hydrogen-terminated silicon (100) in the 2×1 reconstruction (one H at each end of every dimer), one impact of a neutral 50 eV Ar atom, polar angle 55° from the surface normal, flight line 1.74 Å from H 1.4 Å over the top and 0.54 Å from H 1.4 Å over the top, slab temperature 0 K, depth = distance below the highest host atom, negative if above; r²SCAN molecular dynamics (remark: one trajectory, not a mean); kinetic energy of the slab (at 0.8 fs) 0.00 eV; kinetic energy of the slab (at 5 fs) 0.00 eV; kinetic energy of the slab (at 9.2 fs) 0.01 eV; kinetic energy of the slab (at 13.4 fs) 0.07 eV; kinetic energy of the slab (at 17.6 fs) 0.25 eV; kinetic energy of the slab (at 21.9 fs) 0.34 eV
Si0.5Ge0.5(100)-(2×1), with one Cl on each dimer atom, one impact of a neutral 25 eV Kr atom, incident along the normal, on a line that passes 0.53 Å from Cl 2.0 Å above the top and 1.22 Å from Ge at the top, slab at 0 K, depths below the host's highest atom, negative above it; r²SCAN molecular dynamics (remark: one trajectory, not a mean); kinetic energy of the slab (at 1.3 fs) 0.00 eV; kinetic energy of the slab (at 9.8 fs) 0.00 eV; kinetic energy of the slab (at 18.5 fs) 0.02 eV; kinetic energy of the slab (at 27.5 fs) 0.71 eV; kinetic energy of the slab (at 33.7 fs) 3.65 eV; kinetic energy of the slab (at 41.1 fs) 6.57 eV
pristine Ru(0001), one impact of a neutral 15 eV Ar atom, incident at 90° to the surface plane, undeflected path 0.77 and 1.30 Å from Ru atoms at the top and 2.0 Å below it, respectively, target temperature 0 K, depth increasing inward from the highest host atom; r²SCAN molecular dynamics (remark: one trajectory, not a mean); kinetic energy of the slab (at 204.4 fs) 4.02 eV